{"compound": "BP (111)", "space_group": "F4̄3m", "system": "18.3 Å slab, relaxed in the 1×1 cell, cut between atomic planes 1.96 Å apart, with B outermost on one side and P on the other, on the side cut with P outermost, for the B atom 0.55 Å below the outermost atom", "method": "r2SCAN", "remark": "may depend on the slab's thickness", "outward displacement from the bulk site [Å]": 0.02, "lateral displacement from the bulk site [Å]": 0.00, "Bader charge [e]": 0.54, "shortest B-P distance [Å]": 1.93, "atomic magnetic moment [μB]": 0.00}
{"compound": "CoAl", "space_group": "Pm-3m", "system": "(211) surface, 16.1 Å slab, relaxed in the 1×1 cell, cut between atomic planes 1.15 Å apart, with Co and Al outermost on both sides, for the Al atom 1.06 Å below the outermost atom", "method": "r2SCAN", "outward displacement from the bulk site [Å]": 0.09, "lateral displacement from the bulk site [Å]": 0.02, "Bader charge [e]": 1.84, "shortest Al-Co distance [Å]": 2.375}
{"compound": "Re", "space_group": "P63/mmc", "system": "(10-10) surface, 16.7 Å slab, relaxed in the 1×1 cell, cut between atomic planes 1.59 Å apart, for the outermost Re atom", "method": "r2SCAN", "remark": "in r2SCAN the structure is unstable, or nearly so, even before it's strained", "outward displacement from the bulk site [Å]": -0.14, "lateral displacement from the bulk site [Å]": 0.00, "Bader charge [e]": -0.11, "shortest Re-Re distance [Å]": 2.643}